Simulation summary

TiSnSe4 (P2/m), isolated sheet, 4 layers
functional: DFT (LDA)
density of states within about 0.2 eV of the Fermi level: 0.310 states/eV per atom